Calculated properties

Formula; Symmetry; Case; Functional; Surface energy γ [J m⁻²]
Ta6V7; R-3m; (10-11) surface, 4.3 Å film; DFT-r2SCAN; 2.96